1. gas-phase dissociative ionization e⁻ + GeMe3(NHtBu) → GeMe3⁺ + NHtBu + 2 e⁻: PBE0-D3(BJ)//ωB97X-D3(BJ) (remark: not checked against measurements) thermochemical onset at 0 K 9.63 eV
2. dissociative attachment process e + CHBr → H + CBr⁻ in the gas phase: PBE0-D3(BJ)//ωB97X-D3(BJ) (remark: not checked against measurements; a ground state's spin is unsure) thermochemical onset at 0 K 1.74 eV
3. the gas-phase dissociative ionization e⁻ + Ir(acac)(CO)2 → Ir(acac)(CO)⁺ + CO + 2 e⁻, acac: acetylacetonato: B2GP-PLYP-D3(BJ)//ωB97X-D3(BJ) (remark: not checked against measurements) thermochemical onset at 0 K 10.81 eV
4. gas-phase dissociative ionization e⁻ + HfCl(OMe)2 → Hf(OMe)2 + Cl⁺ + 2 e⁻: r²SCAN-D4//ωB97X-D3(BJ) (remark: not checked against measurements) thermochemical onset at 0 K 18.65 eV
5. gas-phase dissociative ionization e⁻ + IrCp2 → IrCp⁺ + Cp + 2 e⁻: ωB97M-V//ωB97X-D3(BJ) (remark: not checked against measurements) thermochemical onset at 0 K 10.97 eV
6. gas-phase dissociative electron attachment e⁻ + Ir(Me-amd) → Ir + Me-amd⁻, Me-amd: N,N'-dimethylacetamidinato: PBE0-D3(BJ)//ωB97X-D3(BJ) (remark: not checked against measurements; includes a large, rough spin-orbit shift) thermochemical onset at 0 K 1.35 eV
7. gas-phase dissociative electron attachment e⁻ + MgH(OiPr) → MgH⁻ + OiPr: PBE0-D3(BJ)//ωB97X-D3(BJ) (remark: not checked against measurements) thermochemical onset at 0 K 3.15 eV
8. the gas-phase dissociative ionization e⁻ + HCOOMe → O2CH + CH3⁺ + 2 e⁻, parent molecule: methyl formate: PBE0-D3(BJ)//ωB97X-D3(BJ) thermochemical onset at 0 K 13.66 eV